r2SCAN+rVV10 gives Hf-doped BaTiO3 perovskite (2 Hf replacing Ti per 8 f.u.) (one quasi-random cell, stress-free, space group Cm, pseudocubic axes a ≤ b ≤ c) (remark: not checked against measurements; includes local shifts around the defects) a polar displacement parallel to a averaged over titanium sites of 0.075 Å, a mean polar off-centring of titanium along the b axis of 0.075 Å and a mean polar displacement Δ_Ti along c of 0.168 Å.
LDA predicts that perovskite BaTiO3 with 4 Sn for Ti in 8 formula units (one quasi-random cell, stress-free, space group Cc, pseudocubic axes a ≤ b ≤ c) (remark: not checked against measurements; includes local shifts around the defects) has a polar displacement parallel to a averaged over titanium sites of 0.052 Å, a mean polar off-centring of titanium along the b axis of 0.063 Å and a mean polar displacement Δ_Ti along c of 0.063 Å.
r2SCAN+rVV10 gives perovskite SrTiO3 with 1 Ba for Sr in 4 formula units ((001) film at 0% biaxial strain, space group Pm, pseudocubic axes a ≤ b) (remark: not checked against measurements; for one orientation of the dopants; omits the quantum motion that keeps real SrTiO3 non-polar; includes local shifts around the defects) a polar displacement parallel to a averaged over titanium sites of 0.058 Å, a mean polar off-centring of titanium along the b axis of 0.058 Å and a mean polar displacement Δ_Ti along c of 0.052 Å.
GGA-PBEsol predicts that La/Ta co-substituted anatase TiO2 with 1 La and 1 Ta on the Ti sublattice per 8 f.u. (lowest arrangement found, stress-free, space group P1, the ideal anatase cell's axes a ≤ b) (remark: not checked against measurements; includes local shifts around the defects) has a polar displacement parallel to a averaged over titanium sites of 0.022 Å, a mean polar off-centring of titanium along the b axis of 0.025 Å and a mean polar displacement Δ_Ti along c of 0.074 Å.
r2SCAN+rVV10 gives the layered Ruddlesden-Popper perovskite Ca3Ti2O7 ((001) film at -2% biaxial strain, space group Cmc21, the ideal Ruddlesden-Popper cell's axes a ≤ b) (remark: not checked against measurements) a polar displacement parallel to a averaged over titanium sites of 0.012 Å, a mean polar off-centring of titanium along the b axis of 0.012 Å and a mean polar displacement Δ_Ti along c of 0.000 Å.
GGA-PBEsol predicts that Ga/P co-substituted rutile TiO2 (1 Ga and 1 P per 8 f.u., each replacing one Ti) (lowest arrangement found, stress-free, space group P1, the ideal rutile cell's axes a ≤ b) (remark: not checked against measurements; functionals give different space groups; undoped rutile TiO2 comes out much too soft; includes local shifts around the defects) has a polar displacement parallel to a averaged over titanium sites of 0.028 Å, a mean polar off-centring of titanium along the b axis of 0.006 Å and a mean polar displacement Δ_Ti along c of 0.029 Å.
LDA predicts that N-doped rutile TiO2 with 1 N replacing O and 1 interstitial H per 16 formula units (lowest arrangement found, stress-free, space group Cm, the ideal rutile cell's axes a ≤ b) (remark: not checked against measurements; the rutile cell can't hold a distortion that may lower it; undoped rutile TiO2 comes out much too soft; includes local shifts around the defects) has a polar displacement parallel to a averaged over titanium sites of 0.033 Å, a mean polar off-centring of titanium along the b axis of 0.020 Å, a mean polar displacement Δ_Ti along c of 0.000 Å and a polarization estimated from nominal ionic charges of 8.0 μC cm⁻².
r2SCAN+rVV10 predicts that perovskite SrTiO3 with 1 Mg for Ti and 2 Ta for Ti in 8 formula units (lowest arrangement found, stress-free, space group P1, pseudocubic axes a ≤ b ≤ c) (remark: not checked against measurements; its symmetry isn't settled; omits the quantum motion that keeps real SrTiO3 non-polar; includes local shifts around the defects) has a polar displacement parallel to a averaged over titanium sites of 0.017 Å, a mean polar off-centring of titanium along the b axis of 0.017 Å and a mean polar displacement Δ_Ti along c of 0.048 Å.